According to TM, WTi₂Se₆ [No. 162] has a density of states within about 0.2 eV of the Fermi energy of 0.382 states/eV per atom, a spin polarization P close to the Fermi level of 11.20 % and a largest single-site spin moment (m_max) of 1.013 μB. At the PBEsol level, Ca₄AgPd₃Zn₂ [No. 5] shows a density of states within about 0.2 eV of the Fermi energy of 0.435 states/eV per atom, a VRH shear modulus G of 27.68 GPa, a Hill-averaged Young's modulus of 72.74 GPa, a Voigt-Reuss-Hill Poisson ratio ν_VRH of 0.314, a speed of sound (longitudinal, polycrystalline) of 4.263 km s⁻¹ and a transverse elastic wave velocity in the polycrystal of 2.220 km s⁻¹. According to WC, Cs₂Ru₄As₃P [No. 38] has a density of states within about 0.2 eV of the Fermi energy of 0.568 states/eV per atom. At the PBEsol level, Ti3HfCN3 [P4/mmm] (+4.5% uniaxial strain along [110]) shows a density of states within about 0.2 eV of the Fermi energy of 0.386 states/eV per atom, a strain energy per atom of 27.41 meV atom⁻¹ and a uniaxial stress (tension positive) of 18.53 GPa. According to PBEsol, Mo₂Mn₂FeCoGa₂ [No. 115] has a density of states within about 0.2 eV of the Fermi energy of 0.823 states/eV per atom. According to HSE06, SnTe [No. 194] (starting from the NiAs-type structure) has a density of states within about 0.2 eV of the Fermi energy of 0.125 states/eV per atom. At the PBEsol level, AuAg₄Zn₄ [No. 139] shows a density of states within about 0.2 eV of the Fermi energy of 0.281 states/eV per atom, a VRH shear modulus G of 23.56 GPa, a Hill-averaged Young's modulus of 66.29 GPa, an elastic stiffness constant C11 of 146.9 GPa, an elastic stiffness constant C12 of 99.87 GPa and an elastic stiffness constant C13 of 115.6 GPa. At the OFR2 level, LiAu₂ [No. 227] (lattice parameters set to LiPt₂ values) shows a density of states within about 0.2 eV of the Fermi energy of 0.236 states/eV per atom. According to PBEsol, Cr₃Ir₇ [No. 12] has a density of states within about 0.2 eV of the Fermi energy of 0.913 states/eV per atom, a spin polarization P close to the Fermi level of 18.87 % and a largest single-site spin moment (m_max) of 1.566 μB. At the OFR2 level, MgAg₅ [No. 189] shows a density of states within about 0.2 eV of the Fermi energy of 0.279 states/eV per atom. At the rSCAN level, Pd₇PbP₂ [No. 139] (-1.2% equibiaxial strain in (001)) (remark: doubtful) shows a density of states within about 0.2 eV of the Fermi energy of 0.405 states/eV per atom. According to TM, Ta₂TiMoSi₄ [No. 25] ([010] axis strained uniaxially by -1%) has a density of states within about 0.2 eV of the Fermi energy of 0.436 states/eV per atom. According to r2SCAN, Al₃N₂As [No. 119] has a density of states within about 0.2 eV of the Fermi energy of 0.047 states/eV per atom. According to BEEF-vdW, In2AsP [P4/mmm] has a density of states within about 0.2 eV of the Fermi energy of 0.639 states/eV per atom. At the LDA level, BaSbAs₂ [No. 12] (sheared by +4.5% between the [010] and [100] axes) shows a density of states within about 0.2 eV of the Fermi energy of 0.112 states/eV per atom. At the r2SCAN level, Sr₂IrInO₆ [No. 12] (+1.5% equibiaxial strain in (001)) shows a density of states within about 0.2 eV of the Fermi energy of 0.380 states/eV per atom, a spin polarization P close to the Fermi level of -99.97 %, a largest single-site spin moment (m_max) of 1.169 μB, a strain energy per atom of 2.830 meV atom⁻¹ and a ⟨σ∥⟩ (tension positive) of 2.610 GPa.